DFT results

We ran HSE06 ΔSCF on r2SCAN+rVV10 geometries on a Cl atom (in AlCl2; bonded to Al) of reacted AlCl3 (split into AlCl2 (on O) and Cl (on Si)) on SiO2 (amorphous, dried, strained and exposed Si, free OH: 1.4/nm²) (coverage 0.69 per nm²) (remark: not checked against measurements; one small patch, and a learned potential made the glass; the surface is metastable, as it has a lower form; other products may be lower) and found that its core-level Cl 2p3/2 binding-energy shift (relative to Cl bonded to Al in gaseous AlCl3) is -1.80 eV.

When a Cl atom (bonded to 3 Mo of the surface; one of 4 alike) of reacted SnCl4 (split into Sn (on Mo) and 4 × Cl (on Mo)) on bare Mo(110) (coverage 0.89 per nm²) is calculated with RPBE ΔSCF on r2SCAN+rVV10 geometries (remark: not checked against measurements; other products may be lower), the core-level Cl 2p3/2 binding-energy shift (relative to Cl bonded to Sn in gaseous SnCl4, after adding the adsorbate-free surface's work function) is -2.33 eV.

We ran r2SCAN ΔSCF on r2SCAN+rVV10 geometries on a Cl atom (in Cl2Si; bonded to Si) of reacted SiH2Cl2 (split into Cl2Si (on Ru) and 2 × H (on Ru)) on bare Ru(0001) (coverage 0.99 per nm²) (remark: not checked against measurements; other products may be lower) and found that its core-level Cl 2p3/2 binding-energy shift (relative to Cl bonded to Si in gaseous SiH2Cl2, after adding the adsorbate-free surface's work function) is -2.50 eV, its initial-state part of the Cl 2p3/2 shift (relative to Cl bonded to Si in gaseous SiH2Cl2, after adding the adsorbate-free surface's work function) is 0.05 eV and its final-state (screening) part of the Cl 2p3/2 shift (relative to Cl bonded to Si in gaseous SiH2Cl2, after adding the adsorbate-free surface's work function) is -2.55 eV.

We ran r2SCAN ΔSCF on r2SCAN+rVV10 geometries on a Cl atom (bonded to Hf of the surface; accepting an H bond from O) of reacted SiH3Cl (split into SiH3 (on Hf and O) and Cl (on Hf)) on hydroxylated monoclinic HfO2(-111), with 2.3 terminal OH and 2.3 bridging OH per nm² (coverage 0.76 per nm²) (remark: not checked against measurements; other products may be lower) and found that its core-level Cl 2p3/2 binding-energy shift (relative to Cl bonded to Si in gaseous SiH3Cl) is -3.47 eV, its initial-state part of the Cl 2p3/2 shift (relative to Cl bonded to Si in gaseous SiH3Cl) is -1.75 eV and its final-state (screening) part of the Cl 2p3/2 shift (relative to Cl bonded to Si in gaseous SiH3Cl) is -1.72 eV.

We ran PBEsol ΔSCF on r2SCAN+rVV10 geometries on a Cl atom (in Cl2P; bonded to P; accepting an H bond from O; one of 2 alike) of reacted PCl3 (split into Cl2P (on O) and HCl (with H from the slab, with no bond to the surface)) on hydroxylated α-Al2O3(0001) slab carrying 15.3 bridging OH groups per square nanometer of surface (coverage 0.73 per nm²) (remark: not checked against measurements; other products may be lower) and found that its core-level Cl 2p3/2 binding-energy shift (relative to Cl bonded to P in gaseous PCl3) is -2.80 eV.

We ran PBEsol ΔSCF on r2SCAN+rVV10 geometries on a Cl atom (in Cl2Si; bonded to Si, and to Rh of the surface; one of 2 alike) of reacted Si2Cl6 (split into 2 × Cl2Si (on Rh) and 2 × Cl (on Rh)) on clean Rh(111) (coverage 1.01 per nm²) (remark: not checked against measurements; other products may be lower) and found that its core-level Cl 2p3/2 binding-energy shift (relative to Cl bonded to Si in gaseous Si2Cl6, after adding the adsorbate-free surface's work function) is -2.31 eV.

We ran RPBE ΔSCF on r2SCAN+rVV10 geometries on a Cl atom (bonded to B) of intact adsorbed BCl3 on pristine NiAl (110) facet (coverage 1.08 per nm²) (remark: not checked against measurements) and found that its core-level Cl 2p3/2 binding-energy shift (relative to Cl bonded to B in gaseous BCl3, after adding the adsorbate-free surface's work function) is -3.32 eV.

When a Cl atom (in ClH2Si; bonded to Si) of reacted SiH2Cl2 (split into ClH4NSi (with NH2 from the slab, with no bond to the surface) and Cl (on Si)) on Si(100)-(2×1):H,NH2 with one of each on every dimer and all NH2 along the same edge of the row (coverage 0.85 per nm²) is calculated with HSE06 ΔSCF on r2SCAN+rVV10 geometries (remark: not checked against measurements; other products may be lower), the core-level Cl 2p3/2 binding-energy shift (relative to Cl bonded to Si in gaseous SiH2Cl2) is -2.49 eV.

We ran r2SCAN ΔSCF on r2SCAN+rVV10 geometries on a Cl atom (bonded to Ir of the surface) of adsorbed atomic Cl on Ir(111) slab with a p(2×2) array of O adatoms in threefold fcc positions (¼ monolayer) (coverage 0.98 per nm²) (remark: not checked against measurements) and found that its core-level Cl 2p3/2 binding-energy shift (relative to Cl bonded to H in gaseous HCl, after adding the adsorbate-free surface's work function) is -4.86 eV, its initial-state part of the Cl 2p3/2 shift (relative to Cl bonded to H in gaseous HCl, after adding the adsorbate-free surface's work function) is -0.42 eV and its final-state (screening) part of the Cl 2p3/2 shift (relative to Cl bonded to H in gaseous HCl, after adding the adsorbate-free surface's work function) is -4.44 eV.

We ran RPBE ΔSCF on r2SCAN+rVV10 geometries on a Cl atom (in Cl3MoO; bonded to Mo) of reacted MoOCl4 (split into Cl3MoO (on Al and Ru) and Cl (on Al and Ru)) on pristine RuAl (110) facet (coverage 1.00 per nm²) (remark: not checked against measurements; other products may be lower) and found that its core-level Cl 2p3/2 binding-energy shift (relative to Cl bonded to Mo in gaseous MoOCl4, after adding the adsorbate-free surface's work function) is -3.07 eV.